Calculated properties

* zinc gallium nitride Zn₃GaN₄ [P4̄3m, no. 215]: RPA@r2SCAN energy of mixing from ZnN and GaN in the F-43m structure -1.167 meV/atom